First-principles data

When the reaction Ru(tmm)(CO)3 → Ru(tmm)(CO)2* + CO* (Ru(tmm)(CO)3 = tricarbonyl(trimethylenemethane)ruthenium) at a full inhibitor layer of CF3C2H4SH (bound by CF3C2H4SH → C3H4SF3* + ½ H2; 5.7 per nm²), less one molecule per cell, on pristine Ru(0001) (surface cell area 1.57 nm²) is calculated with rev-vdW-DF2//r²SCAN+rVV10 (remark: not checked against measurements; the inhibitors move aside, over an unknown barrier; the reference layer relaxed to a lower form), the reaction energy from the separated reactants to the adsorbed products is -0.43 eV.